Simulation summary

| crystal | space group | case | functional | remark | result |
|---|---|---|---|---|---|
| free-standing (110) slab of polar orthorhombic (Pca21) ZrO2 with 8 cation layers | - | polar along c, each face carrying 3 × 2 F in place of 3 O per 37 Å² | one-shot HSE06 on r²SCAN+rVV10 orbitals and geometries | not checked against measurements; it may have no barrier to the lower form; only metastable; the k-mesh can miss a band edge | ionization energy averaged over both surfaces 10.49 eV; mean of the top- and bottom-surface EAs 4.79 eV |
| cubic zinc telluride | - | Zn-site Ti, ground-state structure at each charge state q | DFT (r2SCAN) | not checked against measurements | defect relaxation volume in charge state +1 at EF = E_VBM 12.8 Å3; ΔV_rel (q = +1, EF = EC) 28.9 Å3; lower bound over defect orientations of the formation energy change per unit tensile biaxial strain in the (001) plane, charge +1, Fermi level at VBM -42 meV/%; largest (most positive) strain derivative of the formation energy among defect orientations, (001) biaxial tension, charge state +1, Fermi level at the valence band maximum -25 meV/%; strain derivative of the defect formation energy for uniaxial stress along [110] (tensile strain positive), charge state +1, EF at the VBM, minimum over defect orientations -21 meV/%; max ∂E_form/∂ε for [110] uniaxial stress, tension positive, maximum taken over orientations, charge state q = +1, εF = VBM -12 meV/% |
| unsupported (-111) nanosheet comprising 6 cationic layers of m-ZrO2 (P21/c) | - | neodymium doping in the second cation plane, 2 Nd in place of Zr plus 1 O vacancy per 44 Å², bare surfaces | r²SCAN+rVV10 | not checked against measurements; includes a move of the O vacancy to the surface | effective coordination number averaged over Nd sites 7.3; average Nd–ligand distance in the first coordination shell 2.375 Å; mean QTAIM charge of Nd 2.16 e; d_min(Nd–Nd) 3.68 Å; smallest separation between neodymium and a vacant oxygen site 4.65 Å; mean Δ(bond vector) far from dopants 0.07 Å |
| Ta diffusion along the Σ11 (113)[1-10] symmetric tilt grain boundary in fcc Rh | - | - | DFT-PBEsol | the same calculation in r2SCAN missed its lab check | activation energy for diffusion along [1-10] (including any defect formation energy) 2.56 eV; activation energy for diffusion along [33-2] (including any defect formation energy) 3.66 eV; change in diffusion activation energy from bulk to boundary (direction of lowest activation energy) -1.49 eV; Ea,gb(min) − Ea,bulk + ΔE_seg -1.54 eV |
| a-C:H with 36 at.% H (modeled as C96H54) | - | reaction C=C + HCl → C(Cl)-CH of one molecule with one C=C bond, at one 1.32 Å bond picked as typical, with the attacked C bonded to 3 C, and the double bond's other C to 1 H and 2 C at angles of 117° and 122° to the bond | r²SCAN on r²SCAN+rVV10 geometries | not checked against measurements; the glass is a bond-switching model | ΔE(free molecule + empty glass → pre-reaction complex) 1.37 eV |
| second intermediate in the aqueous cleavage of the Si-O bond of Si(CH3)2(OH)-OH (a cluster model of a low-k organosilicate) by water | - | 3 further explicit waters, in pure water, associative path; at this point: adduct | B3LYP-D4/C-PCM | - | Si-O bond distance (bond to the leaving group) 1.771 Å |
| non-crystalline In-Ga oxide of metal composition In:Ga = 1:1 | - | O atom (of a hydroxyl; neighbours In at 2.11 Å (which has 5 O), In at 2.12 Å (6 O); H at 0.973 Å; 0.97 Å from the defect) at interstitial H (charge +1; as a hydroxyl; nearest metals In at 2.7 Å, In at 2.7 Å, In at 2.8 Å, Ga at 3.0 Å and Ga at 3.4 Å), broadened by 1 eV, energy scale aligned to the experimental peak of ZnO | r²SCAN with a full core hole | such values missed their lab check; a learned potential made the glass | photon energy at which the O K-edge absorption cross section first reaches 0.25 Mb 533.19 eV; absorption-weighted mean photon energy ⟨E⟩ at the O K edge from 528 to 548 eV 539.50 eV; position of the 1st of 2 absorption peaks at the O K edge 534.7 eV; E_peak (O K-edge XAS, 2nd of 2 peaks) 538.6 eV |
| amorphous phase of In-Ga-Zn-O with 1:3:6 cation stoichiometry | - | O atom (bonded to 1 In, 1 Ga and 2 Zn; 3.47 Å from the defect) (the higher in coupling of 2 such) at an O vacancy with one H 3.6 Å away (charge -1; as H on metal; the missing O was bonded to 4 Zn; the metals nearest to the vacant site are Zn at 1.6 Å, In at 1.6 Å, Zn at 1.9 Å, Zn at 3.3 Å and Zn at 3.5 Å) | HSE06 on r²SCAN geometries | such values missed their lab check; a learned potential made the glass; metals trap two of the electrons, and in HSE06 such forms are almost never as stable as charge +1; the sign means little, as η is near 1 | ¹⁷O quadrupolar coupling constant C_Q 3.16 MHz |
| rutile germanium dioxide | P4_2/mnm | Ge-site Cr, total spin moment of 1 μB in the +1 charge state and 2 μB in the 0 charge state | hybrid DFT (HSE06) | such energies were too low in their lab check | vertical emission energy for radiative capture of an electron by the defect in charge state +1 2.78 eV; vertical photoionisation energy for hole release from charge state +1 0.99 eV |
| H/Si(100)-(2×1) at 1 ML coverage (one H on each dimerized Si) | - | gain peak (mostly the symmetric C-H stretch of CH3 bonded to C) in the infrared difference spectrum (after less before, reacting groups only, field normal to the surface, 20 cm-1 line width) of the step Si-H* + Hf(NEt2)4 → Si-Hf(NEt2)3* + HNEt2, simulation cell of 1.2 nm² | r²SCAN+rVV10 | not checked against measurements; the product may have lower forms | per-cell gain in infrared absorption intensity, given as that of one equally tall line 24 km/mol |
| diamond-cubic Ge | Fd-3m | C on Ge's site next to a vacancy of Ge, at the measured lattice, charge -2, spin 1, about Cs symmetry, nucleus: Ge with 4 Ge at 2.44 to 2.48 Å, 3.55 Å from the atom with the most spin | hybrid DFT (HSE06) | the isotropic part lacks core polarization | germanium-73 hyperfine tensor eigenvalue closest to zero -5.12 MHz; germanium-73 hyperfine tensor eigenvalue with the middle absolute value -5.24 MHz; ⁷³Ge principal hyperfine coupling constant (largest in magnitude) -9.11 MHz |
| tetragonal rutile tin dioxide | - | complex formed by Sn-site Zn and H at an interstitial site, ground-state structure at each charge state q | hybrid DFT (HSE06) | not checked against measurements | (0/1−) acceptor level above the valence band 0.98 eV; pressure coefficient of the (0/-1) transition level relative to the valence band maximum -4 meV/GPa; pressure dependence of the (0/-1) level depth below EC, d(EC − ET)/dP 59 meV/GPa |